First-principles data

PBE gives α-quartz GeO2 (P3221) a lattice constant a of 5.086 Å, a lattice constant c of 5.787 Å, a density of 4.021 g/cm³, a mean distance to the nearest neighbour of 1.780 Å and a shortest distance from Ge to another atom of 1.780 Å. When it is measured, a = 4.985, c = 5.648 Å (trigonal) and the density is 4.28 g/cm³ (hexagonal quartz-like).
PBE predicts that orthorhombic ZrGeO₄ (#65) has a hole mass (harmonic mean over directions) of 1.738 m_e.
PBEsol gives tetragonal ThCu₂Sn₂ (#129) a formation energy of -0.4 eV/atom.
PBE+D3(BJ) gives cinnabar-type HgSe a density of 8.986 g/cm³, a mean distance to the nearest neighbour of 2.554 Å, a lattice constant a of 4.280 Å, a lattice constant c of 9.769 Å and a shortest distance from Hg to another atom of 2.554 Å. Measurements on HgSe (tiemannite, F-43m) find a density of 8.39 g/cm³.
r²SCAN predicts that tetragonal CuGaSe₂ (#123) (remark: doubtful: it includes the strain energy of another functional's geometry) has a formation energy of -0.3 eV/atom. Experimentally, CuGaSe2 (I-42d) has a formation enthalpy of -316.6 kJ/mol, or -0.8203 eV/atom.
GFN1-xTB (tight binding) gives orthorhombic ordered Ga₀.₇₅Al₀.₂₅As (#38) (under +4.5% shear between [100] and [010]) a lowest optical phonon at the zone centre (negative if imaginary) of 41.46 cm⁻¹.
PBE predicts that Rh2O3 (R-3c) (+1.6% biaxial strain in the (0001) plane) has a calculated smallest direct gap of 0.700 eV. As measured, unstrained Rh2O3 (III, Pbca) has a band gap of 1.2 eV.
PBE predicts that rhombohedral SbNiO₃ (#146) (remark: doubtful) has a lattice constant c of 14.59 Å.